When one HCl molecule in amorphous SiO₂ (OH/Si = 1/6, modeled as Si₃₆O₇₅H₆) (at the bottleneck of one simulation cell, within a ring of 10 Si and 10 O, centered 2.24 Å from the nearest atom of the unperturbed glass, shortest contact H···O 2.12 Å) is calculated with transition-state theory on r²SCAN+rVV10 (remark: not checked against measurements; the glass is a bond-switching model; may hold only below about 10^5 Pa; uncertain by an order of magnitude or more; a real film may be far more permeable), the cell-specific log10 permeability (mol/(m s Pa), dilute gas, T = 25 °C) is -23.7.
When one NH3 molecule in low-density amorphous SiO₂ (at the bottleneck of one simulation cell, within a ring of 8 Si and 8 O, centered 2.74 Å from the nearest atom of the unperturbed glass, shortest contact H···O 2.21 Å) is calculated with transition-state theory on r²SCAN+rVV10 (remark: not checked against measurements; the glass is a bond-switching model; may hold only below about 10^2 Pa; the top is approximate, as no saddle converged; uncertain by an order of magnitude or more; a real film may be far more permeable), the cell-specific log10 permeability (mol/(m s Pa), dilute gas, T = 25 °C) is -13.0.
When one HCl molecule in phosphosilicate glass with one P to eight Si (modelled as Si32P4O74) (at one cell's bottleneck, in a ring of 9 Si, 1 P and 10 O atoms, centred 2.23 Å from the nearest atom of the undisturbed glass, closest contact H to O 2.14 Å) is calculated with transition-state theory on r²SCAN+rVV10 (remark: not checked against measurements; the glass is a bond-switching model; for the intact gas, which may also react with the glass; uncertain by an order of magnitude or more; a real film may be far more permeable), the cell-specific log10 permeability (mol/(m s Pa), dilute gas, T = 200 °C) is -26.4, the cell-specific log10 permeability (mol/(m s Pa), dilute gas, T = 400 °C) is -23.1 and the cell-specific log10 permeability (mol/(m s Pa), dilute gas, T = 900 °C) is -19.7.
We ran transition-state theory on r²SCAN+rVV10 on one Cl2 molecule in porous organosilicate glass (SiCOH) with two methyl groups to three Si (modelled as Si27C18O45H54) (at one cell's bottleneck, centred 3.03 Å from the nearest atom of the undisturbed glass, closest contact Cl to H 2.64 Å) (remark: not checked against measurements; the glass is a bond-switching model; for the intact gas, which may also react with the glass; a lower path may be missing; uncertain by an order of magnitude or more; a real film may be far more permeable) and found that its cell-specific log10 permeability (mol/(m s Pa), dilute gas, T = 200 °C) is -11.4 and its cell-specific log10 permeability (mol/(m s Pa), dilute gas, T = 400 °C) is -12.2.